C dangling bond (backed by three C, a C on a Si site of the top layer) with As in place of the C near the interface of SiO2 on the polar faces of 4H-SiC (model 4), at a depth of 1.1 Å in 4H-SiC, measured from interface 1 between its Si face (0001) and SiO₂
functional: TASK
remark: one site in one model; shallow levels aren't counted
stable charge across the gap of 4H-SiC: 0.00 e